At the r2SCAN+rVV10 level, amorphous In18Te82 (remark: a learned potential made the glass) shows a density of 5.741 g/cm³, a Young's modulus of 21.2 GPa, a mean coordination of 2.77, a mean bond length of 2.862 Å and a formation energy of -0.0760 eV/atom.
At the a learned potential level, a-SiO2-SrO-MgO (39 mol% SrO and 22 mol% MgO, balance SiO2) shows a density of 3.484 g/cm³, a number density of 68.97 atoms/nm³ and a mean coordination of the cations of 5.318.
At the r2SCAN+rVV10 level, amorphous Ge25Ga12Se63 (remark: a learned potential made the glass) shows a density of 4.438 g/cm³, a Young's modulus of 23.0 GPa, a mean coordination of 2.83, a mean bond length of 2.398 Å and a formation energy of -0.316 eV/atom.
At the r2SCAN+rVV10 level, a-HfO2-TiO2 (44 mol% TiO2, balance HfO2) (remark: a learned potential made the glass) shows a density of 7.108 g/cm³, a Young's modulus of 131 GPa, a mean coordination of the cations of 6.03, a mean bond length of 2.037 Å and a formation energy of -3.54 eV/atom.
At the r2SCAN level, Co74P18Nb8 metallic glass (remark: a learned potential made the glass) shows a density of 8.244 g/cm³, a mean coordination of 12.1, a mean bond length of 2.525 Å and a formation energy of -0.136 eV/atom.
At the r2SCAN+rVV10 level, a-HfO2-ZrO2-TiO2 (39 mol% ZrO2 and 5 mol% TiO2, balance HfO2) (remark: a learned potential made the glass) shows a density of 7.612 g/cm³, a Young's modulus of 138 GPa, a mean coordination of the cations of 6.37, a mean bond length of 2.109 Å and a formation energy of -3.67 eV/atom.
According to r2SCAN+rVV10, a-ZrO2-TiO2-Nb2O5 (40 mol% TiO2 and 11.1 mol% Nb2O5, balance ZrO2) (remark: a learned potential made the glass) has a density of 4.841 g/cm³, a Young's modulus of 116 GPa, a mean coordination of the cations of 6.05, a mean bond length of 2.040 Å and a formation energy of -3.36 eV/atom.
According to r2SCAN+rVV10, a-Al2O3-SiO2-CaO (23.3 mol% SiO2 and 21.7 mol% CaO, balance Al2O3) (remark: a learned potential made the glass) has a density of 2.945 g/cm³, a Young's modulus of 107 GPa, a mean coordination of the cations of 4.61, a mean bond length of 1.890 Å and a formation energy of -3.21 eV/atom.
At the r2SCAN+rVV10 level, amorphous In46Ga24Zn20Sn10 oxide (remark: a learned potential made the glass) shows a density of 6.240 g/cm³, a Young's modulus of 106 GPa, a mean coordination of the cations of 5.10, a mean bond length of 2.064 Å and a formation energy of -1.80 eV/atom.
At the r2SCAN+rVV10 level, a-Te85Ga8In7 (remark: a learned potential made the glass) shows a density of 5.656 g/cm³, a Young's modulus of 19.9 GPa, a mean coordination of 2.66, a mean bond length of 2.808 Å and a formation energy of -0.0367 eV/atom.
At the r2SCAN+rVV10 level, a-Te43Sb22As19Ge16 (remark: a learned potential made the glass) shows a density of 5.621 g/cm³, a Young's modulus of 24.9 GPa, a mean coordination of 2.81, a mean bond length of 2.720 Å and a formation energy of 0.0550 eV/atom.
According to a learned potential, a-Se70Ge18Ga12 has a density of 4.179 g/cm³, a number density of 32.81 atoms/nm³ and a mean coordination of 2.665.
According to r2SCAN+rVV10, a-Al2O3-La2O3-SiO2 (30.8 mol% La2O3 and 13.1 mol% SiO2, balance Al2O3) (remark: a learned potential made the glass) has a density of 4.354 g/cm³, a Young's modulus of 97.2 GPa, a mean coordination of the cations of 5.18, a mean bond length of 2.102 Å and a formation energy of -3.41 eV/atom.
According to r2SCAN+rVV10, a-ZrO2-GeO2-TeO2 (32 mol% ZrO2 and 5 mol% GeO2, balance TeO2) (remark: a learned potential made the glass) has a density of 5.222 g/cm³, a Young's modulus of 55.9 GPa, a mean coordination of the cations of 4.74, a mean bond length of 2.014 Å and a formation energy of -1.93 eV/atom.
At the r2SCAN+rVV10 level, a-Y2O3-TiO2 (46.2 mol% TiO2, balance Y2O3) (remark: a learned potential made the glass) shows a density of 4.837 g/cm³, a Young's modulus of 118 GPa, a mean coordination of the cations of 6.22, a mean bond length of 2.207 Å and a formation energy of -3.71 eV/atom.
At the r2SCAN+rVV10 level, a-Al2O3-HfO2-SiO2 (30.7 mol% Al2O3 and 23.5 mol% SiO2, balance HfO2) (remark: a learned potential made the glass) shows a density of 5.477 g/cm³, a Young's modulus of 121 GPa, a mean coordination of the cations of 5.06, a mean bond length of 1.912 Å and a formation energy of -3.33 eV/atom.
At the r2SCAN+rVV10 level, amorphous Sn53In36Zn11 oxide (remark: a learned potential made the glass) shows a density of 6.609 g/cm³, a Young's modulus of 116 GPa, a mean coordination of the cations of 5.66, a mean bond length of 2.096 Å and a formation energy of -1.75 eV/atom.
According to r2SCAN, Fe48Co30P16B6 metallic glass (remark: a learned potential made the glass) has a density of 7.448 g/cm³, a mean coordination of 12.1, a mean bond length of 2.505 Å and a formation energy of -0.0887 eV/atom.
According to r2SCAN+rVV10, a-HfO2-Al2O3-La2O3-TiO2 (25 mol% TiO2, 16.4 mol% Al2O3 and 15.1 mol% La2O3, balance HfO2) (remark: a learned potential made the glass) has a density of 6.262 g/cm³, a Young's modulus of 112 GPa, a mean coordination of the cations of 5.95, a mean bond length of 2.139 Å and a formation energy of -3.56 eV/atom.
According to r2SCAN+rVV10, amorphous SrO-doped HfO2 (17 mol% SrO) (remark: a learned potential made the glass) has a density of 8.558 g/cm³, a Young's modulus of 125 GPa, a mean coordination of the cations of 6.44, a mean bond length of 2.195 Å and a formation energy of -3.70 eV/atom.
At the r2SCAN+rVV10 level, amorphous Ge6Se74Te20 (remark: a learned potential made the glass) shows a density of 4.628 g/cm³, a Young's modulus of 14.7 GPa, a mean coordination of 2.16, a mean bond length of 2.464 Å and a formation energy of 0.0461 eV/atom.
According to r2SCAN+rVV10, a-HfO2-TiO2-ZrO2 (27 mol% TiO2 and 22 mol% ZrO2, balance HfO2) (remark: a learned potential made the glass) has a density of 7.177 g/cm³, a Young's modulus of 137 GPa, a mean coordination of the cations of 6.30, a mean bond length of 2.076 Å and a formation energy of -3.59 eV/atom.
At the r2SCAN+rVV10 level, a-SiO2-Na2O-ZrO2-TiO2 (14.9 mol% Na2O, 13.8 mol% ZrO2 and 10.3 mol% TiO2, balance SiO2) (remark: a learned potential made the glass) shows a density of 2.800 g/cm³, a Young's modulus of 61.2 GPa, a mean coordination of the cations of 4.62, a mean bond length of 1.955 Å and a formation energy of -2.97 eV/atom.
According to r2SCAN+rVV10, a-As50Se38Sb12 (remark: a learned potential made the glass) has a density of 4.731 g/cm³, a Young's modulus of 18.3 GPa, a mean coordination of 2.64, a mean bond length of 2.512 Å and a formation energy of -0.00480 eV/atom.